Ag₂NdGe₂ (101) in I4/mmm, a half layer of Nd termination above Ag by DFT (r2SCAN) => specific surface energy 1.16 J/m²
InNi₂Gd₂ (110) in Cmmm, a half layer of In termination above Ni by DFT (r2SCAN) => specific surface energy 1.49 J/m²
IrCr₂B₂ (010) in Pnnm, B termination above Ir by DFT (r2SCAN) => specific surface energy 3.34 J/m²
Ca2Ir2InSn3 in Cm, (010) surface, ending in Ca2Ir2InSn3 over Ca2Ir2InSn3 by DFT (r2SCAN) => specific surface energy 1.17 J/m²
PtCe (110) in Cmcm, Ce termination above Pt by DFT (r2SCAN) => specific surface energy 1.23 J/m²
MnNi4Ga3 in R-3m, (10-11) surface, ending in half a plane of Ga over Ni, Ga, Ni and Mn by DFT (r2SCAN) => specific surface energy 1.92 J/m²
In₃Hf₂Mg (110) in Cmmm, a half layer of In termination above In and Hf by DFT (r2SCAN) => specific surface energy 1.43 J/m²
γ-copper molybdate (010) in P1̄, O termination above O, Cu, MoO and O by DFT (r2SCAN) => specific surface energy 0.48 J/m²
SnS₂O₆F₂ (001) in P2₁/c, O termination above O, S, F, O, F and Sn by r2SCAN+rVV10 => specific surface energy 0.39 J/m²
BiTeSe (001) in C2/m, BiTe termination above Se by r2SCAN+rVV10 => specific surface energy 0.32 J/m²
europium disilicide (101) in I4₁/amd, Eu termination above Si by DFT (r2SCAN) => specific surface energy 0.95 J/m²
BaCaVO₉P₂ (102̄) in P2₁/c, Ba termination above O by r2SCAN+U => specific surface energy 0.54 J/m²
BiLuO₃ (001) in Pnma, 2 O termination above O by DFT (r2SCAN) => specific surface energy 0.95 J/m²
Sm(NH2SO3)3·2H2O in P-1, (010) surface, ending in 3 H over NH2O by r2SCAN+rVV10 => specific surface energy 0.26 J/m²
In₈Ca₁₉N₇ (100) in Fm3̄m, In₄N termination above 5 Ca by DFT (r2SCAN) => specific surface energy 0.77 J/m²
NbSr₂O₃N (100) in Cmcm, O termination above Sr by DFT (r2SCAN) => specific surface energy 0.76 J/m²
double perovskite CrCa₂SbO₆ (010), 2 O termination above Ca by r2SCAN+U => specific surface energy 1.63 J/m²
CsCl-type MgLa (110), MgLa termination above MgLa by DFT (r2SCAN) => specific surface energy 0.83 J/m²
Ca3MgNi2 in C2/m, (100) surface, ending in Ca over Ca and Ca by r2SCAN+rVV10 => specific surface energy 0.43 J/m²
gamma′-AlCu₃ (010), a half layer of CuAl termination above 2 Cu by DFT (r2SCAN) => specific surface energy 1.72 J/m²
D022 Ga₃Ta (112), Ga3Ta termination above Ga3Ta by DFT (r2SCAN) => specific surface energy 1.24 J/m²
Pt₂LaBa₃O₉ (100) in C2/c, a half layer of O termination above a half layer of O and O by DFT (r2SCAN) => specific surface energy 1.02 J/m²
Ge2As2Te5 in P-3m1, (0001) surface, ending in Te over As by r2SCAN+rVV10 => specific surface energy 0.17 J/m²
Ir₂YB₂ (111) in Fddd, Y termination above B by DFT (r2SCAN) => specific surface energy 1.67 J/m²